Task: estimate the HSE06 result for Cd2SnSiP4 [I-4].
Answer: calculated least direct gap 2.03 eV

Q: What does HSE06 give for Pb(SCN)Cl [P-1]?
A: The calculated least direct gap is 3.75 eV.

Task: estimate the HSE06 result for Bi4HgS2I2 [C2/m].
Answer: calculated least direct gap 1.48 eV

Task: estimate the HSE06 result for Ga2SnGeO2(BO3)2 [P21/m].
Answer: calculated least direct gap 4.22 eV

Task: estimate the r2SCAN+rVV10 result for ThNI [P4/nmm].
Answer: calculated least direct gap 3.04 eV

Q: What does HSE06 give for SbCl3 [P63/mmc]?
A: The calculated least direct gap is 3.93 eV.

Q: What does HSE06 give for CsClF4 [C2/m]?
A: The calculated least direct gap is 5.98 eV, the density is 3.28 g/cm³ and the energy above competing phases is 18 meV/atom.

Task: estimate the HSE06 result for RbBF4 [I41/amd].
Answer: calculated least direct gap 10.40 eV

Q: What does HSE06 give for CsPdBr3 [Immm]?
A: The calculated least direct gap is 2.56 eV.

Task: estimate the HSE06 result for Ti2O3(OH)2·2H2O [C2/m].
Answer: calculated least direct gap 4.60 eV

Task: estimate the r2SCAN result for PbBrCl [Pnma].
Answer: calculated least direct gap 4.02 eV

Task: estimate the r2SCAN result for MgTaNbO6 [P21/c].
Answer: calculated least direct gap 4.25 eV